{"compound": "bare Cu(111)", "system": "reaction C7H5O2* → C7H5O* + O* at a full inhibitor layer of benzoic acid (bound by PhCOOH → C7H5O2* + ½ H2; 5.4 per nm²), 1.48 nm² cell", "method": "RPBE//r2SCAN+rVV10", "remark": "r2SCAN+rVV10 missed its lab check on layers' densities and losses; other bonds change too; the products may lie far above their lowest places", "E_rxn, adsorbed final state [eV]": 2.60}
{"compound": "bare Ru(0001)", "system": "reaction AlHMe2 → AlCH3* + H* + CH3* (in which further bonds part too; AlHMe2 = hydridodimethylaluminium), 1.01 nm² cell", "method": "rev-vdW-DF2//r2SCAN+rVV10", "remark": "not checked against measurements", "annealed-surface reaction energy, separated reactants to adsorbed products [eV]": -3.40}
{"compound": "amorphous HfO2 with 6.7 F per nm²", "system": "reaction MoCl5 → MoCl4* + Cl* at a full inhibitor layer of butanethiol (bound by BuSH + F* → C4H9S* + HF; 4.2 per nm²), less one molecule per cell,, 1.19 nm² cell", "method": "rev-vdW-DF2//r2SCAN+rVV10", "remark": "not checked against measurements; in the adsorbed product the ligand only bridges to the surface; one patch of a glass that a learned potential made; the slab has a lower form", "ΔE_r for forming the adsorbed products from the non-interacting reactants [eV]": -0.26}
{"compound": "amorphous Al₂O₃ with 7.2 OH per 100 Å² of surface", "system": "reaction C8H11O2Si* + H2 → C8H12O2Si + H* at a full inhibitor layer of trimethoxy(phenyl)silane (bound by SiPh(OMe)3 + H* → SiC8H11O2* + CH4O; 1.8 per nm²), lateral cell area: 1.11 nm²", "method": "optB88-vdW//r2SCAN+rVV10", "remark": "r2SCAN+rVV10 missed its lab check on layers' densities and losses; one patch of a glass that a learned potential made; the slab has a lower form", "net reaction energy with reactants and products at infinite separation [eV]": 2.59}
{"compound": "clean TiN(100)", "system": "reaction Mn(EtCp)2 → Mn(EtCp)* + EtCp* (Mn(EtCp)2 = bis(ethylcyclopentadienyl)manganese), lateral cell area: 1.16 nm²", "method": "RPBE//r2SCAN+rVV10", "remark": "not checked against measurements; a structure isn't fully relaxed; the gas's spin state is unsure", "ΔE_r for forming the adsorbed products from the non-interacting reactants [eV]": -0.56}
{"compound": "clean tungsten (110) surface", "system": "reaction C2H5S* + H2 → EtSH + H* at a full inhibitor layer of ethanethiol (bound by EtSH → C2H5S* + ½ H2; 6.1 per nm²), lateral cell area: 1.48 nm²", "method": "r2SCAN+rVV10", "remark": "this method missed its lab check on layers' densities and losses", "net reaction energy with reactants and products at infinite separation [eV]": 1.51}
{"compound": "clean platinum (111) surface", "system": "reaction Ru(EtCp)(NC4H4) → Ru(NC4H4)* + EtCp* (Ru(EtCp)(NC4H4) = (ethylcyclopentadienyl)(pyrrolyl)ruthenium), lateral cell area: 1.07 nm²", "method": "r2SCAN+rVV10", "remark": "not checked against measurements; its electronic state is in doubt", "ΔE_r for forming the adsorbed products from the non-interacting reactants [eV]": -2.86}
{"compound": "wurtzite CoO(0001) with 5.7 bridging OH per nm² (a model of native cobalt oxide)", "system": "reaction O-H* + Ru(cymene)(chd) → O-Ru(chd)(cymene·H)* (Ru(cymene)(chd) = (1,3-cyclohexadiene)(p-cymene)ruthenium), lateral cell area: 1.40 nm²", "method": "optB88-vdW//r2SCAN+rVV10", "remark": "not checked against measurements; this method nearly closes the oxide's gap", "ΔE_r for forming the adsorbed products from the non-interacting reactants [eV]": -0.52}
{"compound": "bare Mo(110)", "system": "reaction MoF6 → MoF4* + F* + F* at a full inhibitor layer of pyridine (bound by pyridine → C5H4N* + ½ H2; 4.6 per nm²), less one molecule per cell,, 1.54 nm² cell", "method": "rev-vdW-DF2//r2SCAN+rVV10", "remark": "not checked against measurements; the inhibitors move aside, over an unknown barrier", "ΔE_r for forming the adsorbed products from the non-interacting reactants [eV]": -2.96}
{"compound": "monoclinic ZrO₂(1̄11), hydroxylated (4.5 bridging OH per nm²)", "system": "reaction O-H* + Zr(NMe2)4 → O-Zr(NMe2)3* + HNMe2 (Zr(NMe2)4 = tetrakis(dimethylamido)zirconium) at a full inhibitor layer of butanethiol (bound by BuSH + OH* → C4H9S* + H2O; 3.0 per nm²), less one molecule per cell,, lateral cell area: 1.33 nm²", "method": "HSE06-D3(BJ)//r2SCAN+rVV10", "remark": "not checked against measurements; other bonds change too", "ΔE_r for forming the adsorbed products from the non-interacting reactants [eV]": -1.56, "net reaction energy with reactants and products at infinite separation [eV]": -1.02}
{"compound": "amorphous SiO₂ with 4.1 OH per 100 Å² of surface", "system": "reaction O-[C3H9Si]* + Ni(dmap)2 → O-Ni(dmap)* + [C3H9Si]dmap (Ni(dmap)2 = bis(1-dimethylamino-2-propoxo)nickel) at a full inhibitor layer of (dimethylamino)trimethylsilane (bound by SiMe3(NMe2) + H* → SiC3H9* + C2H7N; 2.8 per nm²), lateral cell area: 1.45 nm²", "method": "rev-vdW-DF2//r2SCAN+rVV10", "remark": "not checked against measurements; one patch of a glass that a learned potential made; the slab has a lower form", "ΔE_r for forming the adsorbed products from the non-interacting reactants [eV]": 1.67, "net reaction energy with reactants and products at infinite separation [eV]": 1.07}
{"compound": "amorphous MoO₃ with 4.1 OH/nm² (model of the native oxide on Mo)", "system": "reaction Ru(EtCp)2 → C14H17Ru* + H* (by C-H scission; Ru(EtCp)2 = bis(ethylcyclopentadienyl)ruthenium) at a full inhibitor layer of butanethiol (bound by BuSH + OH* → C4H9S* + H2O; 4.1 per nm²), lateral cell area: 1.46 nm²", "method": "rev-vdW-DF2//r2SCAN+rVV10", "remark": "not checked against measurements; a surface atom is drawn up, over an unknown barrier; one patch of a glass that a learned potential made", "ΔE_r for forming the adsorbed products from the non-interacting reactants [eV]": 0.94}
{"compound": "(0001) face of beta-Si₃N₄ carrying 6.0 silicon-hydrogen bonds and 6.0 NH groups per square nanometre", "system": "reaction N-H* + Ru(tmm)(CO)3 → N-Ru(CO)3(tmm·H)* (Ru(tmm)(CO)3 = tricarbonyl(trimethylenemethane)ruthenium), lateral cell area: 1.50 nm²", "method": "r2SCAN+rVV10", "remark": "not checked against measurements", "annealed-surface reaction energy, separated reactants to adsorbed products [eV]": 0.23}
{"compound": "Cu2O(100) with 5.6 bridging OH per nm² (a model of copper's native oxide), carrying the product of Ru(C6H6)(chd) → C12H13Ru* + H* (by C-H scission, and then H2O leaves to the gas, taking the surface's OH with it)", "system": "reaction Ru(chd)(C6H5)* + H2 → RuH(C6H5)(chd·H)*, lateral cell area: 1.43 nm²", "method": "HSE06-D3(BJ)//r2SCAN+rVV10", "remark": "not checked against measurements; the precursor's own reaction is doubtful", "annealed-surface reaction energy, separated reactants to adsorbed products [eV]": -0.38}
{"compound": "model native oxide of W: a-WO₃, 4.1 OH nm⁻²", "system": "reaction Ru(tmm)(CO)3 → Ru(tmm)(CO)2* + CO (Ru(tmm)(CO)3 = tricarbonyl(trimethylenemethane)ruthenium) at a full inhibitor layer of 3-hexyne (bound by hexyne + H* → C6H11*; 2.7 per nm²), less one molecule per cell,, lateral cell area: 1.46 nm²", "method": "r2SCAN+rVV10", "remark": "not checked against measurements; one patch of a glass that a learned potential made", "ΔE_r for forming the adsorbed products from the non-interacting reactants [eV]": 0.76, "net reaction energy with reactants and products at infinite separation [eV]": 0.78}
{"compound": "H-terminated Si₀.₅Ge₀.₅(100)-(2×1) (one H per dimer atom)", "system": "reaction Ge-H* + MoF6 → Ge-MoF5* + HF, lateral cell area: 1.22 nm²", "method": "rev-vdW-DF2//r2SCAN+rVV10", "remark": "not checked against measurements; one random arrangement of the alloy", "ΔE_r for forming the adsorbed products from the non-interacting reactants [eV]": 0.16, "net reaction energy with reactants and products at infinite separation [eV]": 0.26, "desorption energy E_des of the gas-phase product [eV]": 0.10}
{"compound": "amorphous Ta2O5 with 4.7 OH per nm²", "system": "reaction O-H* + MoCp2H2 → O-MoH2(C5H5)* + CpH (MoCp2H2 = bis(cyclopentadienyl)dihydridomolybdenum), 1.27 nm² cell", "method": "r2SCAN+rVV10", "remark": "not checked against measurements; one patch of a glass that a learned potential made; the slab has a lower form", "ΔE_r for forming the adsorbed products from the non-interacting reactants [eV]": -0.34, "net reaction energy with reactants and products at infinite separation [eV]": 1.04, "E(separated products) − E(separated reactants), with the surface annealed [eV]": 0.94, "desorption energy E_des of the gas-phase product [eV]": 1.38}